First-principles data

1. antiperovskite Sr3SnO in Pm-3m, +2.4% biaxial strain in the (001) plane: r²SCAN total energy per atom referenced to zero strain 9.888 meV/atom, avg. in-plane stress (+ = tension) 2.320 GPa
2. ZrV2N3 in P4/mmm, on the lattice of ZrTi2N3: r²SCAN+rVV10 magnetic moment per atom 0.6 μB/atom
3. TiMoSe3Te in P3m1: rev-vdW-DF2 bulk elastic modulus 43 GPa
4. WMo2 in P4/mmm: r²SCAN DOS within ~0.2 eV of E_F 0.487 states/eV per atom, free-carrier plasma energy averaged over all directions 7.630 eV, ħω_p,ab 7.640 eV, c-axis Drude plasma frequency 7.609 eV, direction-averaged ρλ 7.229 10⁻¹⁶ Ω m², resistivity–mean free path product in the basal plane 7.298 10⁻¹⁶ Ω m²